{"compound": "Bi₂IrTi₄", "space_group": "I4/mcm", "method": "r²SCAN", "remark": "With all its spins parallel, the crystal lies 4.4 meV per spin above this order in r2SCAN, which is far less than in the model. So its spins don't follow the model, and none of these values can be relied on", "average titanium spin moment with its induced spin polarisation included [μ_B]": 0.77}
{"compound": "MgNbO₆Ta", "space_group": "P-31c", "method": "r²SCAN", "K/μ": 1.97, "speed of longitudinal sound waves [km/s]": 6.07, "transverse acoustic velocity [km/s]": 3.34, "Debye sound velocity v_D [km/s]": 3.72, "Debye temperature (Θ_D) [K]": 489, "κ_L,min [W/m-K]": 1.4}
{"compound": "Au₂In₂Mg₅Rh", "space_group": "P4/mbm", "method": "r²SCAN", "occupation n_5p per In atom": 2.7, "DOS-weighted average of E − E_F over occupied In 5p states [eV]": -2.90}
{"compound": "calcium magnesium silicide (CaMgSi)", "space_group": "F-43m", "method": "r²SCAN shifted to the HSE06 gap", "RI (long-wavelength limit)": 3.29, "high-frequency dielectric constant": 10.9, "refractive index at 589 nm": 4.18, "absorption threshold for vertical transitions at α = 1 μm⁻¹ [eV]": 1.69, "calculated onset–gap separation (E_onset − E_gap) [eV]": 0.61, "absorption threshold for vertical transitions at α = 10 μm⁻¹ [eV]": 1.80}